Computed values

We ran harmonic transition-state theory on rev-vdW-DF2 on dissociation of adsorbed H2O2 into 2 adsorbed OH on Mo(110) at a Cl precoverage of 8.9 nm⁻² (1.12 nm² surface supercell) (remark: this method missed its lab check on clean surfaces' barriers; an adsorbed state may be short-lived; only a state on top of the layer, and a chemisorbed one may have been missed; the barrier may be too high, as the path starts above the reactants' lowest state; the layer rearranges into a higher form than its reference, and a lower one may exist; the saddle is mainly another motion than the bond's breaking) and found that its log10 of the forward rate constant in s⁻¹ (200 °C) is 1.4, its log10 of the forward rate constant in s⁻¹ (300 °C) is 3.1 and its log10 of the forward rate constant in s⁻¹ (400 °C) is 4.3.
We ran HSE06 on interstitial H near the interfaces of the ZrO2/SiO2/Si(001) structure (depth 0.7 Å in the amorphous SiO2, from interface 2 (the first interface between SiO2 and ZrO2), 1 O neighbours in charge state +1, 2 Zr in charge state -1) (remark: one site in one model; the H stays a proton, with its electrons on the stack's own atoms; its depth differs with its charge; this method missed its lab check) and found that its effective correlation energy U (charge 0) is -1.58 eV.
We ran PBEsol on r²SCAN+rVV10 geometries on a zero-bias MIM junction of FE Hf0.5Zr0.5O2(111) (Pca2_1) with Ru(0001) on both sides (6 cation planes thick, ordered alloy, hcp Ru strained to fit the film, single domain, polarization counted from cubic fluorite, with Ga in place of all the outermost cations and 1/2 O removed for each outermost cation at its top interface, polarized away from the top interface) (remark: not checked against measurements) and found that its out-of-plane electric field in the film (negative if it opposes the polarization) is -1.2 MV/cm.
We ran r²SCAN on interstitial P in Ti2AlC (P63/mmc) (most stable site, P next to 3 Al and 6 Ti) and found that its shortest P-Al distance is 2.33 Å, its shortest P-Ti distance is 2.80 Å and its distance of P from the nearest ideal Al site is 1.76 Å.
When the reaction Ge-Ge + HCl → Ge-Cl + H-Ge of one molecule with one Ge-Ge bond in GeSe in non-crystalline form (Ge–Ge bond length 2.47 Å (typical), attacked Ge with 2 Se and 2 Ge neighbours, leaving Ge with 2 Se and 2 Ge neighbours at 91°, 102° and 151° to the bond, molecule beside the bond before reacting) is calculated with r²SCAN+rVV10 (remark: a learned potential made the glass), the Bader charge of the attacked Ge is 0.53 e, the Bader charge of the leaving Ge is 0.52 e, the Bader charge of the molecule's Cl is -0.37 e and the Bader charge of the transferred H is 0.30 e.
We ran r²SCAN on an O atom (bonded to 1 In, 1 Ga and 2 Zn; 3.04 Å from the defect) at an O vacancy (charge 0; the missing O was bonded to 3 In; nearest metals In at 1.8 Å, In at 2.0 Å, In at 2.5 Å, Zn at 3.4 Å and Ga at 3.5 Å) in amorphous In-Ga-Zn-O (In:Ga:Zn = 2:3:1) (remark: such values missed their lab check; a learned potential made the glass; the sign means little, as η is near 1) and found that its quadrupole coupling C_Q of ¹⁷O is -1.96 MHz and its field-gradient asymmetry η is 0.90.
When P42/nmc tetragonal Hf0.25Zr0.75O2, Mg on 3.12% of cation sites, compensating O vacancies on 1.56% of O sites (cell and ions relaxed to zero stress, single Zr24Hf7MgO63 SQS cell) is calculated with PBEsol (remark: the same calculation in r2SCAN+rVV10 missed its lab check), the energy relative to the polar Pca21 phase is 24.9 meV per formula unit.
We ran LAK on r²SCAN geometries on an O atom (bonded to 3 In and 1 Ga at 2.06 to 2.24 Å) in amorphous In-Ga oxide (In:Ga = 2:1) (defect-free, quenched sample 4) (remark: such values missed their lab check; a learned potential made the glass) and found that its quadrupole coupling C_Q of ¹⁷O is -1.65 MHz.